[DFT-PBEsol] single-layer CuInP2S6 with the CuInP2S6 structure, at +1% biaxial strain, in a form with the mobile ion in the middle plane, moved towards the phosphorus, on the polar form's lattice (remark: not checked against measurements): total-energy difference E_tot − E_tot(polar) = 249.33 meV per 10-atom cell
[DFT (r2SCAN)] CuInP2S6-type monolayer of CuInP2Se6, in a form with no polar shift, on its own relaxed lattice (remark: not checked against measurements): total-energy difference E_tot − E_tot(polar) = 155.63 meV per 10-atom cell